First-principles data

subsurface interstitial F under the Al-terminated γ-TiAl(110) surface, indices of the four-atom cell, the most weakly bound atom of an adsorbed layer of 10.2 F atoms/nm² (7 per cell), with the others left on the surface, most stable site up to 2.15 Å deep
functional: rev-vdW-DF2
remark: metastable, as a structure with another adatom moved lies lower
signed vertical distance of F above the clean slab's top atoms: -2.36 Å
minimum F–Al interatomic distance: 1.84 Å
minimum F–Ti interatomic distance: 2.16 Å
distance from F to its nearest F neighbor in the adlayer: 2.46 Å
net charge on fluorine (Bader partitioning): -0.96 e

F at a subsurface interstitial site of the Co/Si-terminated CoSi2(110) surface, 1.2 F atoms/nm², lowest-energy site within 2.15 Å below the surface
functional: rev-vdW-DF2
signed vertical distance of F above the clean slab's top atoms: -1.88 Å
minimum F–Si interatomic distance: 1.83 Å
minimum F–Co interatomic distance: 1.92 Å
net charge on fluorine (Bader partitioning): -0.94 e

CsCl-type RuSi(110), Ru/Si termination, with F in a subsurface interstitial site, weakest-bound F at 9.6 atoms/nm² (7/cell), most stable site at 2.15–4.3 Å depth, others still adsorbed
functional: rev-vdW-DF2
signed vertical distance of F above the clean slab's top atoms: -2.40 Å
minimum F–Si interatomic distance: 1.67 Å
distance from F to its nearest F neighbor in the adlayer: 4.39 Å
net charge on fluorine (Bader partitioning): -0.92 e